Computed values

Calculations on the gas-phase proton-transfer reaction Ta(CH$_3$)Cl$_4$ + HCl → TaCl$_5$ + CH$_4$ with ωB97X-D3(BJ) yield a Ta-C distance (reacting bond in the first reactant) of 2.13 Å, a Ta-C Mayer bond order (reacting bond in the first reactant) of 1.11, a Hirshfeld charge on the Ta in the first reactant of 0.63 e, a H-Cl distance (reacting bond in the second reactant) of 1.28 Å and a H-Cl Mayer bond order (reacting bond in the second reactant) of 0.99.